r2SCAN + Boltzmann transport with a constant relaxation time predicts that CaSn in Cmcm, orthorhombic (at the r2SCAN equilibrium geometry, lattice constants ordered c < a < b) (remark: this method missed its lab check on Hall coefficients for a constant mean free path; a component's sign depends on the scattering that is assumed) has an ordinary Hall coefficient for B ∥ a and ω_cτ ≪ 1 at 295 K (R_H < 0 for electrons) of -8.75 ×10⁻¹⁰ m³/C, a 295 K ordinary Hall coeff. (low field, B along b, − for electrons, + for holes) of 7.46 ×10⁻¹⁰ m³/C, a weak-field ordinary Hall constant at 295 K for a c-axis field (positive if hole-like) of 0.856 ×10⁻¹⁰ m³/C and an orientationally averaged weak-field ordinary Hall coefficient at 295 K of -0.142 ×10⁻¹⁰ m³/C.
TASK on r2SCAN geometries gives InGaZnO4 (R3m) with Sc on 6.25% of the In sites (7.7×10²⁰ cm⁻³) (crystal with Ga and Zn in separate layers, periodic array of neutral dopants, at the undoped r2SCAN lattice, no spin-orbit coupling) (remark: the same calculation in HSE06 missed its lab check) a calculated doped-minus-undoped band gap difference using the host-like band edges of 0.070 eV.
r2SCAN meta-GGA predicts that hydrogen trapped by the aluminum vacancy in IrAl in Pm-3m, cubic (H in 2-fold Ir coordination) (remark: not checked against measurements; the real crystal is probably full of vacancies, unlike this ideal one) has a binding energy of interstitial hydrogen to the vacancy excluding ZPE (positive for attraction) of 1.01 eV and an interstitial H–vacancy binding energy including zero-point energy (positive = attractive) of 1.02 eV.
rev-vdW-DF2 gives the (10-11) surface of Pd2Si in P-62m (outer planes as cut: Si/Pd/Pd/Pd at depths of 0.0/0.2/0.7/1.0 Å) (remark: not checked against measurements) a work function Φ of 4.9 eV. Measurements on Pd2Si (P-62m) find a work function of 5.1 eV.
r2SCAN meta-GGA gives N-decorated O vacancy near the interface of amorphous SiO₂ on amorphous InGaZnO₄ (a-InGaZnO₄ side of interface 1, d = 3.3 Å) (remark: one site in one model; includes a wider rearrangement of the stack; its depth differs with its charge; not checked against measurements) an energy required to remove the N atom to a free neutral atom at fixed defect charge +1 of 3.90 eV.
r2SCAN meta-GGA predicts that titanium-vacancy-assisted migration of titanium-site platinum in C54 TiSi₂ (path: the lowest for long-range travel along one line) (remark: a rival form or path lies close; not checked against measurements) has a ΔP_min, lowest principal value of the transition-state elastic dipole tensor less the orientational average of the ground-state one (P > 0 for expansion) of 0.5 eV, a middle principal value of the elastic dipole difference between the transition state and the orientational average of the ground state, positive for expansion of 7.9 eV and a highest principal value of the activation elastic dipole tensor (saddle point minus orientation-averaged ground state, positive for expansion) of 18.2 eV.
r2SCAN meta-GGA gives LiNbO₃ in R3c, rhombohedral (isostructural with LiNbO₃) (remark: on a k-mesh that may miss the band edges) a calculated energy gap of 4.00 eV. As measured, it has an optical gap of 3.8 eV (optical absorption).
ωB97M(2) with measured sublimation enthalpies and rev-vdW-DF2's formation energy of the solid gives the reaction 3 Ir(Me-amd)(CO)2(g) + 5 SiH4(g) → Ir3Si5(s) + 3 CH3CHNCH3(g) + 3 HCN(g) + 6 CO(g) + 23/2 H2(g) (Me-amd: N,N'-dimethylacetamidinate) (remark: the same calculation in ωB97M-V missed its lab check) a ΔH_rxn(298 K) of 2.36 eV.
HSE06 on r2SCAN geometries predicts that an O atom (bonded to 3 In and 1 Ga at 1.84 to 2.34 Å) in In-Ga-Zn oxide (amorphous, 2:2:1 metal atomic ratio) (quenched sample no. 7, free of defects) (remark: such values missed their lab check; a learned potential made the glass) has an electric quadrupole coupling constant C_Q of the O-17 nucleus of -2.46 MHz.
ωB97M(2)//PBE0-D3(BJ) predicts that gaseous [MoCl5]2 (remark: a ground state's spin is unsure) has an open-shell broken-symmetry singlet energy relative to the triplet of 0.5 kJ mol⁻¹.
RPBE at r2SCAN's lattice gives a vacancy of O next to interstitial H in MgO in Fm-3m (charge +1, Oh symmetry, local vibrational mode: the only one, 3-fold degenerate) (remark: the H fills the vacancy) a mode frequency (harmonic) of 1011 cm-1.
r2SCAN+rVV10 predicts that the reaction OH* + BuNH2 → C4H10N* + H2O (BuNH2 = butylamine) on amorphous HfO₂ with 6.7 OH/nm² (1.19 nm² surface unit cell) (remark: one patch of a glass that a learned potential made) has a product-state length of the newly formed Hf–N bond of 2.08 Å.
r2SCAN with a full core hole gives an O atom (neighbours Ga at 1.80 Å (which has 4 O), Zn at 1.86 Å (4 O), Zn at 1.94 Å (4 O); 2.52 Å from the defect) at an O vacancy (charge +2; the missing O was bonded to 1 In, 1 Ga and 1 Zn; nearest metals In at 1.7 Å, Zn at 2.1 Å, Zn at 3.0 Å, Ga at 3.1 Å and Ga at 3.4 Å) in amorphous-phase InGaZnO₄ (convolved with a 1 eV broadening function, energies calibrated on the observed peak of ZnO) (remark: such values missed their lab check; a learned potential made the glass; includes a lasting rearrangement of the glass) an O K-edge onset energy (σ = 0.25 Mb) of 532.25 eV, an O K-edge absorption centroid position in the 528–548 eV window of 538.74 eV, a location of the 1st of 4 maxima in the O K-edge absorption cross-section of 535.2 eV, an O K-edge NEXAFS peak energy (2nd peak out of 4) of 536.7 eV, a position of the 3rd of 4 oxygen K-edge X-ray absorption peaks of 542.1 eV and a location of the 4th of 4 maxima in the O K-edge absorption cross-section of 546.6 eV.
ωB97M-V//ωB97X-D3(BJ) predicts that the reactant complex of the gas-phase reaction Al(CH3CH(CH3)O)(CH3)2 + cyclo[CH2SiH2CH2SiH2] → Al(CH2SiH2CH2SiH2CH3)(CH3CH(CH3)O)(CH3) (singlet; second reactant: a molecular model of a carbosilane ring of two Si; surface modeled: a low-k organosilicate) (remark: not checked against measurements) has a relative enthalpy at 298 K (vs. separated reactants) of -28.3 kJ mol⁻¹.
HSE06 hybrid DFT gives As_S in ordered GeSe₀.₇₅S₀.₂₅ in P-1, triclinic (alloy with an ordered atomic arrangement) a shortest As–Ge bond length, q = 0 of 2.50 Å, a displacement of As from the lattice site in charge state 0 of 0.26 Å, a shortest As–Ge bond length, q = -1 of 2.53 Å and a displacement of As from the lattice site in charge state -1 of 0.19 Å.
RPBE//r2SCAN+rVV10 gives the etch step H(g) → H (on its neighbour O), with none of the surface's bonds parted (the first reaction of H• near the Si-O back bond of (*O)2(*S)SiF; S in place of one of the site's O neighbours) on α-cristobalite SiO₂(101) with 4.9 single Si-OH groups per nm² (surface unit cell of 1.63 nm²) (remark: r2SCAN+rVV10 missed its lab check on barriers; another bond may react more easily; semilocal DFT tends to lower or remove radicals' barriers) a reaction barrier with respect to the adsorbed reactant of 1.44 eV, a relative energy of the transition state, with the separated reactants as zero of 1.50 eV, a reverse activation barrier, E_a,rev of 0.66 eV and an overall activation barrier (maximum energy increase from any state to a subsequent one) of 1.50 eV.